Simulation summary

compound & symmetry & case & theory & remark & result & experiment \\
\hline
ZnF2 & - & (001) film, about 8 Å thick & DFT (LDA) & - & electron affinity 4.49 eV & - \\
cubic silicon diphosphide & - & (001)-oriented surface, 5.7 Å film & optB86b-vdW & - & density of states N(E) averaged over approximately E_F ± 0.2 eV 0.104 states/eV per atom & - \\
ordered Ga0.5Al0.5P & No. 115 & substitutional In impurity at the Al site, 1 in 8 & DFT-r2SCAN & doubtful: it includes the strain energy of another functional's geometry & substitution energy 0.87 eV & - \\
NiCuIn & P3m1 & (11-20) surface, 8.7 Å film & PET-OMat-S (machine-learned potential) & - & γ_surf 1.00 J m-2 & - \\
MnP-type nickel monosilicide & - & (110)-oriented surface, 5.6 Å film & vdW-DF2 & - & density of states N(E) averaged over approximately E_F ± 0.2 eV 0.509 states/eV per atom & - \\
ordered In0.6Al0.2Ga0.2P & No. 8 & - & DFT-PBEsol & - & mean atomic volume 23.2 Å³ per atom & - \\
CdI2-type tin(IV) selenide & - & 2D sheet, 5 layers & DFT (LDA) & - & VBM depth below vacuum 6.03 eV & - \\
wurtzite CdTe & P63mc & (11-20) surface, 11.5 Å film & DFT-PBEsol & - & electron affinity 3.84 eV & CdTe (cubic, F-43m): electron affinity 4.28 eV \\